Calculated properties

a free-standing (0001) film of 10 cation layers cut from wurtzite (P63mc) GaN, 2×2 cell, with 3 × (OH⁻ added on the positive face and H⁺ added on the negative face) per 35 Å² cell by r²SCAN+rVV10 (remark: not checked against measurements) -> polar displacement in the middle of the film as a fraction of the bulk value, along the bulk displacement direction 101 %, modulus of the in-plane polar displacement u_IP (cations relative to anions, slab centre) 0.000 Å, polar displacement of cations relative to anions at the film center, toward the positive surface 0.647 Å
a free-standing (110) film of 8 cation layers cut from polar orthorhombic (Pca21) Hf0.5Zr0.5O2, polar axis c, Hf and Zr in alternate planes, with 3 HCl taken up on each face per 37 Å² cell by r²SCAN+rVV10 (remark: not checked against measurements) -> polar displacement in the middle of the film as a fraction of the bulk value, along the bulk displacement direction 89 %, modulus of the in-plane polar displacement u_IP (cations relative to anions, slab centre) 0.257 Å, magnitude of the out-of-plane cation–anion polar displacement at the film center 0.000 Å
polar o-phase (Pca21) HfO2 (101) film with 8 layers of metal ions and vacuum on both sides, P_s along c, 1×2 surface mesh, O²⁻ added to and removed from the positive and negative faces respectively, 1 each per 73 Å² cell by r²SCAN+rVV10 (remark: not checked against measurements) -> polar displacement in the middle of the film as a fraction of the bulk value, along the bulk displacement direction 111 %, modulus of the in-plane polar displacement u_IP (cations relative to anions, slab centre) 0.220 Å, polar displacement of cations relative to anions at the film center, toward the positive surface 0.232 Å
polar o-phase (Pca21) ZrO2 (011) film with 8 layers of metal ions and vacuum on both sides, polar axis along c, 3 HCl adsorbed on each surface per 38 Å² cell by r²SCAN+rVV10 (remark: not checked against measurements; it may have no barrier to the lower form; only metastable) -> polar displacement in the middle of the film as a fraction of the bulk value, along the bulk displacement direction 36 %, modulus of the in-plane polar displacement u_IP (cations relative to anions, slab centre) 0.100 Å, polar displacement of cations relative to anions at the film center, toward the positive surface 0.048 Å
a free-standing (10-10) film of 6 cation layers cut from wurtzite (P63mc) ZnO, 2×1 cell, with 2 HF taken up on each face per 34 Å² cell by r²SCAN+rVV10 (remark: not checked against measurements) -> polar displacement in the middle of the film as a fraction of the bulk value, along the bulk displacement direction 100 %, modulus of the in-plane polar displacement u_IP (cations relative to anions, slab centre) 0.623 Å, magnitude of the out-of-plane cation–anion polar displacement at the film center 0.000 Å